DFT results

We ran r²SCAN on MgPd4PtAs in P4/mmm and found that its volume is 15.7 Å³/atom.